Computed values

HSE predicts that the (10-10) surface of ZrCrGe (P-62m) (17.5 Å film) (remark: doubtful) has a work function of 3.70 eV. r²SCAN predicts that an As1 Mn1 Rh1(11-20) slab (#186) (4.0-Å-thick slab) has a work function of 4.34 eV. HSEsol predicts that the (110) surface of HfIrCoIn (F-43m) (9.0 Å film) (remark: doubtful) has a work function of 4.29 eV. r²SCAN+SOC predicts that a La2 Mg1(0 0 1) slab (#63) (5.7-Å-thick slab) (remark: doubtful: the cells may differ in a second way, such as a distortion that only some of them made, so their differences needn't come from the stated change) has a work function of 3.22 eV. HISS+SOC predicts that the (11-20) surface of LaAlSi2 (P-3m1) (10.4 Å film) has a work function of 3.58 eV. SOGGA predicts that a (001) thin film of Mo1 V1 (~12 Å thick ({100} of the parent cubic lattice), outermost Mo replaced by W) has a work function of 4.31 eV. r²SCAN+rVV10 gives a Co1 La3(0 0 1) slab (#62) (13.0-Å-thick slab) a work function of 2.65 eV. HSE gives a Mo1 Ta5(10-10) slab (#164) (15.9-Å-thick slab) a work function of 3.71 eV.